We ran r2SCAN on F-43m AlP with [C_Al] = 1.5×10²¹ cm⁻³ (6.25% of Al sites) (neutral dopants arranged periodically, fixed undoped r2SCAN cell, without spin-orbit interaction) (remark: not checked against measurements; one dopant per cell can't show mixed charge states) and found that its host-band free-carrier count per dopant is 0.00. When Zn2SnO4 (P4122) with 6.25% of the Sn atoms replaced by Zr (7.7×10²⁰ cm⁻³) (neutral dopants arranged periodically, fixed undoped r2SCAN cell, without spin-orbit interaction) is calculated with r2SCAN (remark: not checked against measurements), the host-band free-carrier count per dopant is 0.00.